Calculated properties

Compound & Symmetry & Functional & Theoretical minimum direct band gap [eV] & experiment \\
\hline
dimagnesium silicate & I4/mmm, #139 & B3LYP & 6.559 & Mg2SiO4 (forsterite, Pnma): band gap 8.7 eV (300 K, normal-incidence specular reflectance) \\
Sb2STe2 & Cm, #8 & optB88-vdW & 0.540 & - \\